Computed values

Crystal; Symmetry; Theory; Phonon energy below which half of the resistivity at 77 K lies [meV]
D019 Ni₃Sn; -; DFT (r2SCAN); 16
Ba3Al5; P63/mmc; DFT (r2SCAN); 7.4
ScO; Pmmn; DFT (r2SCAN); 22
DyCuCd; P6̄2m; DFT (r2SCAN); 9.8